Calculated properties

FeOCl-type hafnium nitride chloride, nanosheet, 2 monolayers / GLLB-SC / harmonic mean of the directional hole effective masses: 0.407 m₀